Compound  Space group  Functional  Hole-band spin splitting [meV]  Coefficient α of the SOC-induced valence-band spin splitting [eV Å]  CB spin splitting [meV]  Coefficient α of the linear-in-k spin splitting in the conduction band [eV Å]
AlIn₂TlF₆  P1̄, triclinic  r2SCAN+SOC  0.00  0.00  0.00  0.00